DFT results

Formula & System & Theory & Remark & Activation barrier (from the adsorbed state) [eV] & Transition-state energy (relative to the separated reactants) [eV] & Reverse barrier (from the adsorbed products) [eV] & Overall barrier (largest rise from any state to a later one, desorption included) [eV] \\
\hline
α-cristobalite SiO$_2$(101) with 4.9 Q3 silanols (single Si-OH) per nm² & reaction O-Ga(NMe2)2* + H → O-Ga(NMe2)* + HNMe2 (ligand's removal by a hydrogen atom; following O-H* + Ga(NMe2)3 → O-Ga(NMe2)2* + HNMe2; the grafted Ga is bonded to one O and one OH of the surface), 1.63 nm² cell & rev-vdW-DF2//r²SCAN+rVV10 & not checked against measurements; the saddle may be that of another motion & 0.11 & 0.01 & 1.92 & 0.85 \\